Simulation summary

RuVTi2 (space group P4/mmm)
functional: r2SCAN
formation energy: -0.45 eV per atom

PtPd2RhFe2 (space group Pmc2_1)
functional: r2SCAN
formation energy: -0.21 eV per atom

Au2Mg2Sc (space group Pmmn)
functional: r2SCAN
formation energy: -0.58 eV per atom

Ba2AgN (space group Cmcm)
functional: r²SCAN+rVV10
formation energy: -0.48 eV per atom

FeRhIr6 (space group P4/mmm)
functional: r2SCAN
formation energy: -0.05 eV per atom

InRhO3 (space group Pnma)
functional: r2SCAN
formation energy: -1.33 eV per atom

NpBa2LiO6 (space group C2/m)
functional: r2SCAN
formation energy: -2.94 eV per atom

InAg3Br2Cl6 (space group C2/m)
functional: r²SCAN+rVV10
formation energy: -0.81 eV per atom

TlCa2BiCl8 (space group P2/m)
functional: r²SCAN+rVV10
formation energy: -1.97 eV per atom

PaPtKS3 (space group Cmcm)
functional: r2SCAN
formation energy: -1.51 eV per atom

C32H32ClN4O4Ru2 (space group I-4)
functional: r²SCAN+rVV10
formation energy: -0.17 eV per atom

Ba4P (space group Cm)
functional: r²SCAN+rVV10
formation energy: -0.60 eV per atom

NbBaO3 (space group P6_3/mmc)
functional: r2SCAN
formation energy: -3.04 eV per atom

Sn4AsTe3 (space group P4/mmm)
functional: r²SCAN+rVV10
formation energy: -0.18 eV per atom

InAgGeO4 (space group I-4)
functional: r2SCAN
formation energy: -1.36 eV per atom

Y[B(OH)4](SO4)·2H2O (space group P-1)
functional: r²SCAN+rVV10
formation energy: -1.75 eV per atom